{"compound": "Be2PF", "space_group": "R-3m, #166", "method": "hybrid DFT (HSE06)", "computed direct band gap [eV]": 3.65}